Simulation summary

Q: What does HSE06 hybrid DFT give for KH2SeI (Pmma, #51)?
A: The calculated minimum direct band gap is 4.64 eV.

Q: What does HSE06 hybrid DFT give for PbO2 (Pnma, #62)?
A: The calculated minimum direct band gap is 0.76 eV.

Q: What does r2SCAN meta-GGA give for Li6Hg2S5 (Fmm2)?
A: The calculated minimum direct band gap is 3.09 eV.

Task: estimate the r2SCAN meta-GGA result for NaCaSbO4 (P2/c).
Answer: calculated minimum direct band gap 3.28 eV

Task: estimate the HSE06 hybrid DFT result for Rb2PoBr6 (P42/m, #84).
Answer: calculated minimum direct band gap 3.91 eV

Q: What does DFT (PBE) give for Hf5Sc2O13 (P1, #1)?
A: The calculated minimum direct band gap is 4.26 eV.

Q: What does HSE06 hybrid DFT give for PaCs2F7 (P63mc, #186)?
A: The calculated minimum direct band gap is 6.66 eV.

Task: estimate the r2SCAN meta-GGA result for InAuO2 (P63/mmc, #194).
Answer: calculated minimum direct band gap 1.34 eV